In2SSe2 monolayer, α-In2Se3 structure, selenium-indium-sulfur-indium-selenium from the bottom, coherent polarization switching at fixed lattice, from fourfold-coordinated metal at the bottom and sixfold at the top, s = path length over all atoms
functional: r2SCAN+rVV10
remark: not checked against measurements
electrostatic potential step at s = 2.19 Å (vacuum above minus below): -0.39 V
electrostatic potential step at s = 2.45 Å (vacuum above minus below): 0.00 V